{"compound": "pristine (110) facet of rutile-type TiO2", "system": "surface Ti atom (bonded to 5 O, and to O of the adsorbate; 1.2 Å below the adsorbate-free surface's top heavy atom; one of 2 alike) beside reacted acetylacetone (enol) (split into C5H7O2 (on Ti) and H (on O)), coverage = 0.87/nm2", "method": "r²SCAN ΔSCF on r²SCAN+rVV10 geometries", "remark": "other products may be lower; less sure for a transition metal in a compound", "Ti 2p3/2 initial-state shift vs. the substrate line [eV]": 0.25}